Simulation summary

| Compound | System | Method | Band gap by HSE06 with 12% exact exchange [eV] | expt. |
|---|---|---|---|---|
| α-diiron trioxide | share: 12 | HSE06 with 12% exact exchange | 1.93 | band gap 2.2 eV (hematite) |